DFT results

Crystal; System; Functional; Remark; Result
amorphous indium gallium oxide with an atomic In:Ga ratio of 3:1; 54 In atoms, defect-free, melt-quenched sample 7; LAK on r2SCAN geometries; "such values missed their lab check, which had only other elements; a learned potential made the glass"; "mean abs(C_Q) of In-115 over all sites 214 MHz; average absolute ¹¹⁵In NQCC (C_Q) across the 3 sites bonded to 4 O atoms 271 MHz; average absolute ¹¹⁵In NQCC (C_Q) across the 16 sites bonded to 5 O atoms 212 MHz; average absolute ¹¹⁵In NQCC (C_Q) across the 32 sites bonded to 6 O atoms 212 MHz; average absolute ¹¹⁵In NQCC (C_Q) across the 3 sites bonded to 7 O atoms 180 MHz"
a-InGaZnO (In:Ga:Zn = 3:2:1); 36 In atoms, defect-free, melt-quenched sample 3; LAK on r2SCAN geometries; "such values missed their lab check, which had only other elements; a learned potential made the glass"; "mean abs(C_Q) of In-115 over all sites 187 MHz; average absolute ¹¹⁵In NQCC (C_Q) across the 13 sites bonded to 5 O atoms 197 MHz; average absolute ¹¹⁵In NQCC (C_Q) across the 23 sites bonded to 6 O atoms 181 MHz"
a-InGaZnO (In:Ga:Zn = 2:3:1); free of defects; LAK on r2SCAN geometries; "such values missed their lab check, which had only other elements; a learned potential made the glass"; "site- and sample-averaged magnitude of the quadrupolar coupling C_Q for ¹¹⁵In (8 quenched samples) 202 MHz; mean absolute C_Q(¹¹⁵In), min. of 8 quenched samples 189 MHz; largest site-averaged ¹¹⁵In C_Q magnitude among 8 quenched models 218 MHz; 1σ spread of the average magnitude of the ¹¹⁵In nuclear quadrupole coupling constant (C_Q) over 8 quenched structures 11 MHz"
amorphous In-Ga oxide (In:Ga = 1:5); 12 In atoms, defect-free, quenched sample 8; r2SCAN with semicore states; "such values missed their lab check, which had only other elements; a learned potential made the glass"; "mean abs(C_Q) of In-115 over all sites 241 MHz; average absolute ¹¹⁵In NQCC (C_Q) across the 5 sites bonded to 5 O atoms 248 MHz; average absolute ¹¹⁵In NQCC (C_Q) across the 6 sites bonded to 6 O atoms 234 MHz"
a-InGaZnO (In:Ga:Zn = 1:3:6); 7 In atoms, defect-free, melt-quenched sample 8; r2SCAN with semicore states; "such values missed their lab check, which had only other elements; a learned potential made the glass"; "mean abs(C_Q) of In-115 over all sites 242 MHz; average absolute ¹¹⁵In NQCC (C_Q) across the 6 sites bonded to 5 O atoms 248 MHz"
amorphous indium zinc oxide with an atomic In:Zn ratio of 1:1; 36 In atoms, defect-free, melt-quenched sample 6; LAK on r2SCAN geometries; "such values missed their lab check, which had only other elements; a learned potential made the glass"; "mean abs(C_Q) of In-115 over all sites 204 MHz; average absolute ¹¹⁵In NQCC (C_Q) across the 15 sites bonded to 5 O atoms 237 MHz; average absolute ¹¹⁵In NQCC (C_Q) across the 19 sites bonded to 6 O atoms 164 MHz"
amorphous indium gallium oxide with an atomic In:Ga ratio of 2:1; 48 In atoms, defect-free, melt-quenched sample 4; LAK on r2SCAN geometries; "such values missed their lab check, which had only other elements; a learned potential made the glass"; "mean abs(C_Q) of In-115 over all sites 212 MHz; average absolute ¹¹⁵In NQCC (C_Q) across the 17 sites bonded to 5 O atoms 247 MHz; average absolute ¹¹⁵In NQCC (C_Q) across the 27 sites bonded to 6 O atoms 189 MHz; average absolute ¹¹⁵In NQCC (C_Q) across the 4 sites bonded to 7 O atoms 221 MHz"